First-principles data

1. unsupported 6-cation-layer (001) slab cleaved from ferroelectric o-Hf0.5Zr0.5O2 (Pca21), polar axis: c, cation order: alternating Hf/Zr planes, HCl uptake per face: 2 per 26 Å² cell, face labels: by as-cut polarization: one-shot HSE06 on r2SCAN+rVV10 orbitals and geometries (remark: not checked against measurements; the film left that phase as it relaxed, and what it became depends on the search; rough, as the bare film leaves this phase) binding energy per adsorbed HCl relative to the pristine film (negative for favorable binding) -1.225 eV
2. slab model of the orthorhombic Pbcn ZrO2 (101) surface (free-standing, 8 cation layers), H2O adsorbed on both surfaces at 3 per 41 Å² each, indexed to lattice parameters 5.0, 5.6 and 5.2 Å: LDA on r2SCAN+rVV10 geometries (remark: the same calculation in r2SCAN+rVV10 missed its lab check; the Pbcn crystal isn't quite a minimum; rough, as the bare film leaves this phase) binding energy per adsorbed H2O relative to the pristine film (negative for favorable binding) -1.372 eV
3. unsupported 2-cation-layer (001) slab cleaved from ferroelectric o-HfO2 (Pca21), polar c axis, 2 O replaced by 2 F apiece on each surface per 26 Å² cell, faces labeled by the as-cut polarization: HSE06 on r2SCAN+rVV10 geometries (remark: not checked against measurements; the film left that phase as it relaxed, and what it became depends on the search; rough, as the bare film leaves this phase) energy of the exchange reaction between the bare film and HF, evolving H2O, per O replaced by 2 F (negative if exothermic) -2.216 eV